Simulation summary

crystal & space group & case & functional & remark & result \\
\hline
amorphous In-Zn-O with In:Zn = 2:1 & - & O atom (bonded to 3 In and 1 Zn at 2.09 to 2.24 Å), defect-free quenched configuration #7 & r²SCAN with semicore states & such values missed their lab check; a learned potential made the glass & nuclear quadrupole coupling constant C_Q of ¹⁷O 3.80 MHz \\
AlH2(acac) adsorbed on Al/Cu-terminated η2-CuAl(001) (axes b < c < a) & - & acac: acetylacetonate & rev-vdW-DF2 & this method missed its lab check & ΔE_ads (negative for stable adsorption) -2.71 eV; formation energy relative to Al(s), CH4(g), H2O(g) and H2(g) 1.52 eV \\
monoclinic IGZO & P2/m & Mg-for-Zn substitution adjacent to a missing In atom (MgZn–VIn), cation-ordered structure, In site coordinated by 6 O, average distance 2.19 Å, total magnetic moment 2 μB for q = -1 and 1 μB for q = -2 & HSE06 + one-dimensional multiphonon theory & the same atoms are lower as another defect; the carrier changes its orbital on the way; from an extrapolated curve; near or past the s-wave limit, so it only shows fast capture; such values missed their lab check badly, and real capture can be far faster & σp (direct multiphonon, 300 K, q = -2) 1.7e-13 cm²; σp (direct multiphonon, 150 K, q = -2) 3.2e-13 cm²; σp (direct multiphonon, 450 K, q = -2) 1.1e-13 cm²; Cp (300 K, direct multiphonon capture, defect charge q = -2 before capture) 1.4e-06 cm³/s; local Arrhenius activation energy of the cross-section for capturing a hole at charge -2, near 300 K -0.02 eV \\
amorphous In-Ga-Zn oxide (In:Ga:Zn = 3:2:1) & - & O atom (of a hydroxyl; neighbours Ga at 1.92 Å (which has 4 O), In at 2.17 Å (6 O), In at 2.46 Å (6 O); H at 0.998 Å; 1.0 Å from the defect) at interstitial H (charge +1; as a hydroxyl; nearest metals Ga at 2.5 Å, In at 2.6 Å, Ga at 2.6 Å, In at 2.7 Å and In at 2.8 Å) & r²SCAN with half a core hole & such values missed their lab check; a learned potential made the glass & O K-edge onset energy relative to that of the same atom in the defect-free cell 2.31 eV; ΔE_centroid (O K-edge XAS, relative to the same atom without the defect) 1.53 eV \\